Computed values

PBEsol run on BaCa2Zn2Ga2 (No. 166) finished: lowest optical phonon at the zone centre (negative if imaginary) = 58.98 cm⁻¹
HSE06 run on ordered AlAs0.375Sb0.625 (No. 6) finished: calculated widest gap near the Fermi level = 1.403 eV, calculated gap between filled and empty levels = 1.403 eV
HSEsol run on SrAg3Ga2 (No. 12) finished: density of states within about 0.4 eV of the Fermi level = 0.382 states/eV per atom
PBEsol run on AgSbTe2 (P-3m1), neutral Te vacancy (next to 6 Sb), 36-atom cell, from the pure elements finished: formation energy = -0.1 eV